Simulation summary

transition-state theory on rev-vdW-DF2//r2SCAN+rVV10 run on bare TiN(100) surface, reaction [C2H3O2]* + Ru(C6H6)(chd) → [C2H3O2]Ru(C6H6)* + chd (Ru(C6H6)(chd) = (benzene)(1,3-cyclohexadiene)ruthenium) at a full inhibitor layer of acetic acid (bound by AcOH → C2H3O2* + ½ H2; 5.6 per nm²), less one molecule per cell,, lateral cell area 1.78 nm², under 10 Pa of gas (remark: not checked against measurements; from a constrained structure, not a true saddle; its electronic state is in doubt; with estimated vibrations) finished: log k (base 10, k in s⁻¹) for the surface reaction from the adsorbed state at 250 °C = -27.3
harmonic transition-state theory on rev-vdW-DF2 run on reaction Mo(CH2CHCH2)Cp(CO)2* + H* → MoCp(CO)2* + CH3CHCH2* on Mo(111) (remark: this method missed its lab check on barriers; the path may rise further; only an estimate, as no saddle converged) finished: log10(kf/s⁻¹) at 200 °C, per site at unit coverages = 4.2, log10(kf/s⁻¹) at 300 °C, per site at unit coverages = 5.9, log10(kf/s⁻¹) at 400 °C, per site at unit coverages = 7.1, log10 kb (s⁻¹ per site, unit coverages) at 300 °C = -5.5
TASK on r2SCAN geometries run on heavily aluminum-doped 3C-SiC (F-43m) with 1.56% silicon-site substitution (7.6×10²⁰ cm⁻³), periodic dopants in charge state q = 0, undoped lattice parameters from r2SCAN, w/o SOC (remark: the same calculation in HSE06 missed its lab check) finished: optical hole mass with EF shifted rigidly in the undoped host bands to give the same hole count = 0.654 mₑ, unscreened intraband plasma energy ħω_p of the dopant-free host with the Fermi level rigidly shifted to the same hole density = 1.26 eV
rev-vdW-DF2 run on CH₃O-covered Al-terminated RuAl(100), in-plane cell area 1.07 nm² finished: surface work function at 0.9 adsorbates/nm² = 3.24 eV, mean Bader charge per adsorbate at 0.9 per nm² = -0.95 e, surface work function at 2.8 adsorbates/nm² = 2.98 eV, mean Bader charge per adsorbate at 2.8 per nm² = -0.93 e, surface work function at 5.6 adsorbates/nm² = 3.56 eV, mean Bader charge per adsorbate at 5.6 per nm² = -0.89 e
r2SCAN+rVV10 run on Al grown pseudomorphically on Hf(0001), θ = 2 ML (remark: the slab's magnetism may be an artefact) finished: E_vac − EF = 4.59 eV, shortest adlayer–Hf(substrate) interatomic distance, first adlayer = 2.97 Å, absolute Hirshfeld spin moment per atom of the top layer = 0.00 Bohr magnetons
RPBE run on a single Ru adatom on Co(0001) (remark: the same calculation in r2SCAN+rVV10 missed its lab check on barriers) finished: hopping diffusion barrier E_hop along the lowest-barrier direction = 0.117 eV
GGA-PBEsol run on monoclinic (P21/c) HfO2 with Si on 6.25% of the cation sites, clamped to the polar phase's (001) plane at 0% biaxial strain, in its own lowest orientation, one quasi-random Hf30Si2O64 cell (remark: not checked against measurements) finished: shortest cell edge in the pseudocubic setting = 4.988 Å, intermediate axis length of the pseudocubic unit cell = 5.165 Å, pseudocubic long-axis length = 5.265 Å
LAK on r2SCAN geometries run on Ga-Zn-O in the amorphous phase (Ga:Zn at. ratio 1:1), Zn atom (bonded to 4 O; 3.99 Å from the defect) at an O vacancy (charge +2; the missing O was bonded to 1 Ga and 2 Zn; nearest metals Ga at 1.8 Å, Zn at 2.1 Å, Zn at 2.2 Å, Ga at 3.2 Å and Zn at 3.5 Å) (remark: such values missed their lab check; a learned potential made the glass) finished: ⁶⁷Zn NMR quadrupolar coupling parameter C_Q = 21.8 MHz